Calculated properties

Crystal & System & Functional & Remark & Result \\
\hline
amorphous Si3N4 with 4.3 NH2 and 4.3 NH per nm² & MoF6 adsorbed, 1.16 nm² cell & transition-state theory on rev-vdW-DF2//r²SCAN+rVV10 & not checked against measurements; one patch of a glass that a learned potential made; the slab has a lower form & kB T² d ln k_des/dT for molecular desorption at 250 °C 0.81 eV; log10 of the molecular desorption rate constant in s⁻¹ at 150 °C 7.8; log10 of the molecular desorption rate constant in s⁻¹ at 250 °C 9.7; log10 of the molecular desorption rate constant in s⁻¹ at 350 °C 11.0; log10 of the molecular desorption rate constant in s⁻¹ at 450 °C 11.8 \\
non-crystalline Al₂O₃ with 7.2 surface OH groups per square nanometer & MoO2Cl2 adsorbed on a full inhibitor layer of tris(dimethylamino)(methyl)silane (bound by SiMe(NMe2)3 + H* → SiC5H15N2* + C2H7N; 1.8 per nm²), 1.11 nm² cell & transition-state theory on r²SCAN+rVV10 & not checked against measurements; one patch of a glass that a learned potential made; the slab has a lower form; with estimated vibrations & kB T² d ln k_des/dT for molecular desorption at 400 °C 1.23 eV; log10 of the prefactor of molecular desorption in s⁻¹ at 400 °C 18.0; log10 of the molecular desorption rate constant in s⁻¹ at 250 °C 6.1; log10 of the molecular desorption rate constant in s⁻¹ at 400 °C 8.8; log10 of the molecular desorption rate constant in s⁻¹ at 550 °C 10.5 \\
amorphous HfO2 with 6.7 OH per nm² & tricarbonyl(1,3-cyclohexadiene)ruthenium adsorbed, 1.19 nm² cell & transition-state theory on rev-vdW-DF2//r²SCAN+rVV10 & not checked against measurements; one patch of a glass that a learned potential made & kB T² d ln k_des/dT for molecular desorption at 250 °C 0.73 eV; log10 of the molecular desorption rate constant in s⁻¹ at 150 °C 9.2; log10 of the molecular desorption rate constant in s⁻¹ at 250 °C 10.9; log10 of the molecular desorption rate constant in s⁻¹ at 350 °C 12.0; log10 of the molecular desorption rate constant in s⁻¹ at 450 °C 12.8 \\
non-crystalline SiO₂ with 4.1 surface OH groups per square nanometer & Mo(CO)6 adsorbed on a full inhibitor layer of butylphosphonic acid (bound by BuPO3H2 + OH* → PC4H10O3* + H2O; 3.4 per nm²), less one molecule per cell,, 1.45 nm² cell & transition-state theory on optB88-vdW//r²SCAN+rVV10 & not checked against measurements; one patch of a glass that a learned potential made; the slab has a lower form; with estimated vibrations & kB T² d ln k_des/dT for molecular desorption at 250 °C 1.14 eV; log10 of the molecular desorption rate constant in s⁻¹ at 150 °C 2.8; log10 of the molecular desorption rate constant in s⁻¹ at 250 °C 5.4; log10 of the molecular desorption rate constant in s⁻¹ at 350 °C 7.2 \\
clean W(110) surface & chlorotrimethylsilane adsorbed, 1.13 nm² cell & transition-state theory on rev-vdW-DF2//r²SCAN+rVV10 & this method missed its lab check on desorption & kB T² d ln k_des/dT for molecular desorption at 250 °C 0.57 eV; log10 of the molecular desorption rate constant in s⁻¹ at 150 °C 9.1; log10 of the molecular desorption rate constant in s⁻¹ at 250 °C 10.4; log10 of the molecular desorption rate constant in s⁻¹ at 350 °C 11.3; log10 of the molecular desorption rate constant in s⁻¹ at 450 °C 11.9 \\
bare Mo(110) & MoCl5 adsorbed on a full inhibitor layer of bis(dimethylamino)dimethylsilane (bound by SiMe2(NMe2)2 → SiC6H17N2* + ½ H2; 2.0 per nm²), 1.54 nm² cell & transition-state theory on optB88-vdW//r²SCAN+rVV10 & not checked against measurements; the adsorbed precursor is ionized, so this holds only at about one per cell; with estimated vibrations & kB T² d ln k_des/dT for molecular desorption at 400 °C 2.36 eV; log10 of the molecular desorption rate constant in s⁻¹ at 250 °C -6.0; log10 of the molecular desorption rate constant in s⁻¹ at 400 °C -0.8; log10 of the molecular desorption rate constant in s⁻¹ at 550 °C 2.4 \\
Si(100)-(2×1), with one OH and one H on each dimer, and every OH on the same side of the row & (dimethylamino)trimethylsilane adsorbed, 1.18 nm² cell & transition-state theory on ωB97M-V//r²SCAN+rVV10 & not checked against measurements & kB T² d ln k_des/dT for molecular desorption at 250 °C 0.70 eV; log10 of the molecular desorption rate constant in s⁻¹ at 150 °C 9.6; log10 of the molecular desorption rate constant in s⁻¹ at 250 °C 11.2; log10 of the molecular desorption rate constant in s⁻¹ at 350 °C 12.3; log10 of the molecular desorption rate constant in s⁻¹ at 450 °C 13.0 \\
clean TiN(100) & RuO4 adsorbed on a full inhibitor layer of 3-hexyne (bound by hexyne → C6H9* + ½ H2; 2.8 per nm²), 1.78 nm² cell & transition-state theory on rev-vdW-DF2//r²SCAN+rVV10 & not checked against measurements; its electronic state is in doubt; with estimated vibrations & kB T² d ln k_des/dT for molecular desorption at 250 °C 3.68 eV; log10 of the molecular desorption rate constant in s⁻¹ at 150 °C -26.0; log10 of the molecular desorption rate constant in s⁻¹ at 250 °C -17.6; log10 of the molecular desorption rate constant in s⁻¹ at 350 °C -12.0 \\
clean Ru(0001) surface & RuO4 adsorbed on a full inhibitor layer of ethanethiol (bound by EtSH → C2H5S* + ½ H2; 6.3 per nm²), 1.57 nm² cell & transition-state theory on r²SCAN+rVV10 & not checked against measurements; each molecule is taken to wait as the bound ion; it binds more strongly between the inhibitors; the adsorbed precursor is ionized, so this holds only at about one per cell; with estimated vibrations & kB T² d ln k_des/dT for molecular desorption at 250 °C 1.35 eV; log10 of the prefactor of molecular desorption in s⁻¹ at 250 °C 15.4; log10 of the molecular desorption rate constant in s⁻¹ at 150 °C -0.7; log10 of the molecular desorption rate constant in s⁻¹ at 250 °C 2.4; log10 of the molecular desorption rate constant in s⁻¹ at 350 °C 4.5 \\
non-crystalline TiO₂ with 4.1 surface OH groups per square nanometer & tricarbonyl(trimethylenemethane)ruthenium adsorbed on a full inhibitor layer of acetylacetone (enol) (bound by Hacac + OH* → C5H7O2* + H2O; 2.0 per nm²), 1.46 nm² cell & transition-state theory on HSE06-D3(BJ)//r²SCAN+rVV10 & not checked against measurements; one patch of a glass that a learned potential made; with estimated vibrations & kB T² d ln k_des/dT for molecular desorption at 250 °C 0.82 eV; log10 of the molecular desorption rate constant in s⁻¹ at 150 °C 7.8; log10 of the molecular desorption rate constant in s⁻¹ at 250 °C 9.7; log10 of the molecular desorption rate constant in s⁻¹ at 350 °C 10.9 \\